Simulation summary

Within DFT-HSE06, monoclinic FeV$_2$O$_4$ (space group C2/c) is found to have a calculated minimum direct energy gap of 2.31 eV.
Within DFT-HSE06, monoclinic barium diselenite (space group C2/c) is found to have a calculated minimum direct energy gap of 4.47 eV and a calculated band gap in the presence of spin-orbit coupling of 4.33 eV.
Within DFT-HSE06, RbNdS2 (space group R-3m) (remark: 4f levels left out) is found to have a calculated minimum direct energy gap of 3.62 eV.
orthorhombic Ga$_3$Al$_2$P$_3$S$_3$ (space group Pmm2) was studied in DFT-r2SCAN, where its calculated minimum direct energy gap equals 2.28 eV.